| compound | system | method | shortest ruthenium-ruthenium bond from adsorbate to surface [Å] | minimum adsorbate–surface N–Ru distance [Å] | minimum adsorbate–surface C–Ru distance [Å] | longest intra-adsorbate C-N bond length [Å] | longest C–C bond in the adsorbed species [Å] | longest intra-adsorbate Ru-N bond length [Å] |
|---|---|---|---|---|---|---|---|---|
| Ru(Me-amd)2 adsorbed on Ru(10-15) | Me-amd: N,N'-dimethylacetamidinate | rev-vdW-DF2 | 2.46 | 2.08 | 2.13 | 1.48 | 1.51 | 2.14 |